First-principles data

NiSi, (001) film, about 14 Å thick, with Pt for the outermost Ni | DFT-LDA | D(E) averaged from about 0.2 eV below to about 0.2 eV above EF 0.333 states/eV per atom
Pt2GeSi, (100) film, about 7 Å thick (on the ordered crystal's own axes), with Pb for the outermost Ge | DFT (PBE) | D(E) averaged from about 0.2 eV below to about 0.2 eV above EF 0.410 states/eV per atom